Simulation summary

CdHgSe2 (space group P4/mmm), m/n superlattice, m = 1, n = 1 by HSE06 -> density of states within about 0.4 eV of the Fermi level 0.205 states/eV per atom
D03 Fe3Ga by LDA (VWN) -> density of states within about 0.4 eV of the Fermi level 1.089 states/eV per atom, spin polarisation near the Fermi level -15.21 %, largest spin moment on one atom 2.350 μB [measured: ordered moment = 1.5 μB (for Fe, 298 K, site A)]
Cr2CN (space group P-6m2), m/n superlattice, m = 1, n = 1 by LAK -> density of states within about 0.4 eV of the Fermi level 0.507 states/eV per atom
TaNbS4 (space group R3m), m/n superlattice, m = 2, n = 2 by r2SCAN+D3(BJ) -> density of states within about 0.4 eV of the Fermi level 0.538 states/eV per atom
MoFe3Co (space group Cm) by PBEsol -> density of states within about 0.4 eV of the Fermi level 0.950 states/eV per atom, spin polarisation near the Fermi level -25.68 %, largest spin moment on one atom 2.268 μB
CoNiIr4Si4 (space group P-3m1), 1 + 1 superlattice by OFR2 -> density of states within about 0.4 eV of the Fermi level 0.362 states/eV per atom
TaMn2B (space group Cmcm) by mBEEF -> density of states within about 0.4 eV of the Fermi level 0.668 states/eV per atom
Mg2LiY (space group P4/mmm), 1 + 1 superlattice by LAK -> density of states within about 0.4 eV of the Fermi level 0.686 states/eV per atom
WMoRu2 (space group P4/mmm) by WC -> density of states within about 0.4 eV of the Fermi level 0.990 states/eV per atom
Pb3SnO (space group Pm-3m) by WC -> density of states within about 0.4 eV of the Fermi level 0.325 states/eV per atom
AgAu (space group Pmma), m/n superlattice, m = 3, n = 3 by MS2 (remark: doubtful: the k-mesh, or the interpolation on it, may be too coarse) -> density of states within about 0.4 eV of the Fermi level 0.277 states/eV per atom
Sc3SiS2 (space group Immm) by HSE06 -> density of states within about 0.4 eV of the Fermi level 0.248 states/eV per atom
MoPt3 (space group Pm-3m) by r2SCAN -> density of states within about 0.4 eV of the Fermi level 0.763 states/eV per atom, spin polarisation near the Fermi level 51.33 %, largest spin moment on one atom 1.641 μB
PtAuAg2 (space group R-3m), m/n superlattice, m = 1, n = 1 by PBEsol -> density of states within about 0.4 eV of the Fermi level 0.333 states/eV per atom
MoWCr10 (space group Pmmm), m/n superlattice, m = 1, n = 1 by BEEF-vdW -> density of states within about 0.4 eV of the Fermi level 0.791 states/eV per atom
Cs2Cd2SbBi (space group P4mm) by OFR2 (remark: doubtful: the k-mesh, or the interpolation on it, may be too coarse) -> density of states within about 0.4 eV of the Fermi level 0.140 states/eV per atom
YbPd2Pt (space group P4/mmm) by HSE06 -> density of states within about 0.4 eV of the Fermi level 2.349 states/eV per atom
HfZrNi2Cu2Al2 (space group P-3m1), m/n superlattice, m = 2, n = 2 by r2SCAN+rVV10 -> density of states within about 0.4 eV of the Fermi level 0.452 states/eV per atom
Hf4Co2NiPt (space group Pm), m/n superlattice, m = 1, n = 1 by r2SCAN -> density of states within about 0.4 eV of the Fermi level 0.699 states/eV per atom
NbMoAs2 (space group C2), 3 + 3 superlattice by PBEsol -> density of states within about 0.4 eV of the Fermi level 0.511 states/eV per atom, shear modulus (Hill average) 100.9 GPa, Young's modulus (Hill average) 257.0 GPa, Poisson's ratio (Hill average) 0.274, longitudinal speed of sound in a polycrystal 6.159 km/s, transverse speed of sound in a polycrystal 3.436 km/s
Sc4AuCu2Cd (space group R-3m) by WC -> density of states within about 0.4 eV of the Fermi level 0.901 states/eV per atom
MoCoIr2 (space group P4/mmm) by HSE06 -> density of states within about 0.4 eV of the Fermi level 0.700 states/eV per atom, highest zone-centre vibration of the computed cell 223.5 cm⁻¹
SrNiCuGe (space group P6_3mc) by AM05 -> density of states within about 0.4 eV of the Fermi level 0.490 states/eV per atom
LiIrNiGa (space group F-43m) by vdW-DF2 -> density of states within about 0.4 eV of the Fermi level 0.366 states/eV per atom